DFT results

Calculations on Tl4In3AlS8 (space group Cc) with a search for surface states (r2SCAN+rVV10) yield a calculated part of the energy gap E_g taken up by surface states of 0.00 eV, a calculated extent of occupied surface states into the band gap of 0.00 eV and a calculated in-gap extent of unoccupied surface states below the bulk CBM of 0.00 eV.
Calculations on orthorhombic ZnBe3Se4 (space group Amm2) with a search for surface states (r2SCAN+rVV10) (remark: may differ on a face or cut of like energy) yield a calculated part of the energy gap E_g taken up by surface states of 0.24 eV, a calculated extent of occupied surface states into the band gap of 0.00 eV and a calculated in-gap extent of unoccupied surface states below the bulk CBM of 0.24 eV.
With a search for surface states (r2SCAN+rVV10), we obtain for tetragonal CdBeSe2 (space group I-42d) (remark: may differ on a face or cut of like energy) a calculated part of the energy gap E_g taken up by surface states of 0.00 eV, a calculated extent of occupied surface states into the band gap of 0.00 eV and a calculated in-gap extent of unoccupied surface states below the bulk CBM of 0.00 eV.
Calculations on orthorhombic CdAl2Te4 (space group Pmn21) with a search for surface states (r2SCAN+rVV10) yield a calculated part of the energy gap E_g taken up by surface states of 0.02 eV, a calculated extent of occupied surface states into the band gap of 0.00 eV and a calculated in-gap extent of unoccupied surface states below the bulk CBM of 0.02 eV.
With a search for surface states (r2SCAN), we obtain for rhombohedral Sr3(AsO4)2 (space group R-3m) (face: (1 1 0)) a calculated part of the energy gap E_g taken up by surface states of 0.78 eV, a calculated extent of occupied surface states into the band gap of 0.72 eV and a calculated in-gap extent of unoccupied surface states below the bulk CBM of 0.06 eV.
With a search for surface states (r2SCAN+rVV10), we obtain for Nd3AsSe3 (space group P213) (face: (1 0 0), atoms: as cut) (remark: 4f levels left out) a calculated part of the energy gap E_g taken up by surface states of 0.53 eV, a calculated extent of occupied surface states into the band gap of 0.33 eV and a calculated in-gap extent of unoccupied surface states below the bulk CBM of 0.20 eV.
Calculations on orthorhombic SbO(AsO4) (space group P212121) with a search for surface states (r2SCAN) (remark: may differ on a face or cut of like energy) yield a calculated part of the energy gap E_g taken up by surface states of 1.18 eV, a calculated extent of occupied surface states into the band gap of 1.18 eV and a calculated in-gap extent of unoccupied surface states below the bulk CBM of 0.00 eV.
With a search for surface states (r2SCAN), we obtain for orthorhombic RaAg2GeS4 (space group I222) (remark: may differ on a face or cut of like energy) a calculated part of the energy gap E_g taken up by surface states of 0.00 eV, a calculated extent of occupied surface states into the band gap of 0.00 eV and a calculated in-gap extent of unoccupied surface states below the bulk CBM of 0.00 eV.
Calculations on triclinic Cu2Al2W3MoO16 (space group P1) with a search for surface states (r2SCAN) (remark: may differ on a face or cut of like energy; a learned potential puts a cut that couldn't be used 0.25 J/m² lower) yield a calculated part of the energy gap E_g taken up by surface states of 0.03 eV, a calculated extent of occupied surface states into the band gap of 0.00 eV and a calculated in-gap extent of unoccupied surface states below the bulk CBM of 0.02 eV.
Calculations on AgMgBeAlTe4 (space group I-4) (face: (1 0 2)) with a search for surface states (r2SCAN+rVV10) yield a calculated part of the energy gap E_g taken up by surface states of 0.56 eV, a calculated extent of occupied surface states into the band gap of 0.09 eV and a calculated in-gap extent of unoccupied surface states below the bulk CBM of 0.48 eV.
Calculations on tetragonal MgGeAs2 (space group I-42d) with a search for surface states (r2SCAN) (remark: may differ on a face or cut of like energy) yield a calculated part of the energy gap E_g taken up by surface states of 0.33 eV, a calculated extent of occupied surface states into the band gap of 0.00 eV and a calculated in-gap extent of unoccupied surface states below the bulk CBM of 0.33 eV.
With a search for surface states (r2SCAN), we obtain for orthorhombic MgSiN2 (space group Pmc21) a calculated part of the energy gap E_g taken up by surface states of 1.25 eV, a calculated extent of occupied surface states into the band gap of 0.04 eV and a calculated in-gap extent of unoccupied surface states below the bulk CBM of 1.20 eV.
Calculations on orthorhombic ZnBeGeSiN4 (space group Pmc21) with a search for surface states (r2SCAN) yield a calculated part of the energy gap E_g taken up by surface states of 0.17 eV, a calculated extent of occupied surface states into the band gap of 0.16 eV and a calculated in-gap extent of unoccupied surface states below the bulk CBM of 0.01 eV.
Calculations on LuYO3 (space group R-3) (face: (0 1 2), atoms: as cut) with a search for surface states (r2SCAN) yield a calculated part of the energy gap E_g taken up by surface states of 1.76 eV, a calculated extent of occupied surface states into the band gap of 0.77 eV and a calculated in-gap extent of unoccupied surface states below the bulk CBM of 0.98 eV.
With a search for surface states (r2SCAN), we obtain for zincblende BeSe a calculated part of the energy gap E_g taken up by surface states of 0.29 eV, a calculated extent of occupied surface states into the band gap of 0.00 eV and a calculated in-gap extent of unoccupied surface states below the bulk CBM of 0.29 eV.
With a search for surface states (r2SCAN+rVV10), we obtain for rhombohedral Ca2SbI (space group R-3m) (remark: may differ on a face or cut of like energy) a calculated part of the energy gap E_g taken up by surface states of 0.00 eV, a calculated extent of occupied surface states into the band gap of 0.00 eV and a calculated in-gap extent of unoccupied surface states below the bulk CBM of 0.00 eV.
With a search for surface states (r2SCAN), we obtain for monoclinic YAsO4 (space group P21/c) a calculated part of the energy gap E_g taken up by surface states of 0.30 eV, a calculated extent of occupied surface states into the band gap of 0.30 eV and a calculated in-gap extent of unoccupied surface states below the bulk CBM of 0.00 eV.
Calculations on tetragonal ordered Ga0.5Al0.5P (space group P-4m2) with a search for surface states (r2SCAN) (remark: may differ on a face or cut of like energy) yield a calculated part of the energy gap E_g taken up by surface states of 0.46 eV, a calculated extent of occupied surface states into the band gap of 0.00 eV and a calculated in-gap extent of unoccupied surface states below the bulk CBM of 0.46 eV.
Calculations on AgZnBeAlTe4 (space group I-4) with a search for surface states (r2SCAN+rVV10) (remark: may differ on a face or cut of like energy) yield a calculated part of the energy gap E_g taken up by surface states of 0.21 eV, a calculated extent of occupied surface states into the band gap of 0.05 eV and a calculated in-gap extent of unoccupied surface states below the bulk CBM of 0.16 eV.
With a search for surface states (r2SCAN+rVV10), we obtain for tetragonal AgMg2AlTe4 (space group I-42m) (face: (1 1 0)) a calculated part of the energy gap E_g taken up by surface states of 0.15 eV, a calculated extent of occupied surface states into the band gap of 0.00 eV and a calculated in-gap extent of unoccupied surface states below the bulk CBM of 0.15 eV.
With a search for surface states (r2SCAN), we obtain for Mg6As3P (space group Ia-3) a calculated part of the energy gap E_g taken up by surface states of 0.07 eV, a calculated extent of occupied surface states into the band gap of 0.07 eV and a calculated in-gap extent of unoccupied surface states below the bulk CBM of 0.00 eV.
Calculations on orthorhombic ordered BeTe0.25S0.75 (space group Pmc21) with a search for surface states (r2SCAN) (remark: may differ on a face or cut of like energy) yield a calculated part of the energy gap E_g taken up by surface states of 0.23 eV, a calculated extent of occupied surface states into the band gap of 0.00 eV and a calculated in-gap extent of unoccupied surface states below the bulk CBM of 0.23 eV.
With a search for surface states (r2SCAN), we obtain for chalcopyrite CuAlS2 (remark: may differ on a face or cut of like energy) a calculated part of the energy gap E_g taken up by surface states of 0.09 eV, a calculated extent of occupied surface states into the band gap of 0.00 eV and a calculated in-gap extent of unoccupied surface states below the bulk CBM of 0.09 eV.
With a search for surface states (r2SCAN), we obtain for AlSiCN (space group Pca21) (remark: may differ on a face or cut of like energy) a calculated part of the energy gap E_g taken up by surface states of 0.93 eV, a calculated extent of occupied surface states into the band gap of 0.00 eV and a calculated in-gap extent of unoccupied surface states below the bulk CBM of 0.93 eV.
Calculations on cubic Cd(ClO4)2 (space group Pa-3) with a search for surface states (r2SCAN) (remark: may differ on a face or cut of like energy) yield a calculated part of the energy gap E_g taken up by surface states of 0.59 eV, a calculated extent of occupied surface states into the band gap of 0.59 eV and a calculated in-gap extent of unoccupied surface states below the bulk CBM of 0.00 eV.
With a search for surface states (r2SCAN), we obtain for BeGaAl2GeN5 (space group Cmc21) (face: (0 1 0), atoms: as cut) a calculated part of the energy gap E_g taken up by surface states of 0.33 eV, a calculated extent of occupied surface states into the band gap of 0.22 eV and a calculated in-gap extent of unoccupied surface states below the bulk CBM of 0.11 eV.
With a search for surface states (r2SCAN+rVV10), we obtain for MgZnTe2 (space group P-4m2) (remark: may differ on a face or cut of like energy) a calculated part of the energy gap E_g taken up by surface states of 0.00 eV, a calculated extent of occupied surface states into the band gap of 0.00 eV and a calculated in-gap extent of unoccupied surface states below the bulk CBM of 0.00 eV.
Calculations on CdBeTe2 (space group I-42d) with a search for surface states (r2SCAN) (remark: may differ on a face or cut of like energy) yield a calculated part of the energy gap E_g taken up by surface states of 0.02 eV, a calculated extent of occupied surface states into the band gap of 0.00 eV and a calculated in-gap extent of unoccupied surface states below the bulk CBM of 0.02 eV.
Calculations on Ge3Sb2O9 (space group P63/m) (face: (1 0 0)) with a search for surface states (r2SCAN) yield a calculated part of the energy gap E_g taken up by surface states of 1.21 eV, a calculated extent of occupied surface states into the band gap of 0.72 eV and a calculated in-gap extent of unoccupied surface states below the bulk CBM of 0.49 eV.
With a search for surface states (r2SCAN), we obtain for thortveitite-type Y2Si2O7 a calculated part of the energy gap E_g taken up by surface states of 0.63 eV, a calculated extent of occupied surface states into the band gap of 0.47 eV and a calculated in-gap extent of unoccupied surface states below the bulk CBM of 0.16 eV.
With a search for surface states (r2SCAN), we obtain for AgGaSi3H2Br3 (space group C2/m) a calculated part of the energy gap E_g taken up by surface states of 0.00 eV, a calculated extent of occupied surface states into the band gap of 0.00 eV and a calculated in-gap extent of unoccupied surface states below the bulk CBM of 0.00 eV.
With a search for surface states (r2SCAN+rVV10), we obtain for triclinic Ag2Cu2MgCdSi2Te8 (space group P1) a calculated part of the energy gap E_g taken up by surface states of 0.03 eV, a calculated extent of occupied surface states into the band gap of 0.02 eV and a calculated in-gap extent of unoccupied surface states below the bulk CBM of 0.01 eV.